DFT results

Q: What does r2SCAN meta-GGA give for the (110) surface of orthorhombic magnesium silicon nitride?
A: The E_surf is 2.15 J m-2.

Task: estimate the r2SCAN meta-GGA result for the (111) surface of trinickel boride (Pnma, #62) (non-spin-polarized).
Answer: E_surf 2.58 J m-2

Q: What does r2SCAN meta-GGA give for the (213) surface of RuNiAc (Imma, #74)?
A: The E_surf is 1.05 J m-2.

Q: What does DFT (PBEsol) give for the (101) surface of Ti3Sc3N5 (C2/m, #12)?
A: The E_surf is 1.54 J m-2.